1. Ge$_{2}$BiInTe$_{5}$ (Cm, #8): DFT-r2SCAN average In-site bond length (6 nearest neighbors) 3.100 angstrom
2. In$_{2}$Ca$_{2}$S$_{5}$ (P$\bar{3}$m1, #164), (0001) in-plane biaxial strain of +1.6%: DFT (LDA) cell volume per atom 24.1 Å3/atom